| Crystal | Symmetry | Theory | Sc 3d contribution to N(EF) in states per eV per Sc atom | Al 3p contribution to N(EF) in states per eV per Al atom |
|---|---|---|---|---|
| Sc5Al3 | I4/mmm | DFT-r2SCAN | 0.64 | 0.17 |